Calculated properties

Calculations on Ga₄SnSb₂Se [I-42m] with r2SCAN+rVV10 yield a Se 4p-band center vs. VBM (occupied states) of -4.09 eV.
With r2SCAN+rVV10, we obtain for Ba4BiTe3 [Pm-3m] a tellurium 5s occupation number per atom of 1.9, an occupied Te 5s band center relative to the Fermi level of -9.72 eV, a tellurium 5p occupation number per atom of 5.4 and an occupied Te 5p band center relative to the Fermi level of -1.39 eV.